Calculated properties

Within r2SCAN, ScFeOs in Imma, #74 is found to have a first-neighbor distance r(Fe–Fe) of 2.52 Å, a NN Fe–Os separation of 2.56 Å and a NN Sc–Os separation of 2.98 Å. Sr5Pd4 in C2/m, #12 was studied in r2SCAN, where its magnetization equals 0.013 T and its DOS spin polarization at E_F equals -33 %.